{"compound": "dissociative electron attachment to gas-phase SeHBr yielding H⁻ and SeBr", "method": "CCSD(T)//ωB97X-D3(BJ)", "remark": "not checked against measurements", "thermochemical threshold energy at 0 K [eV]": 2.27}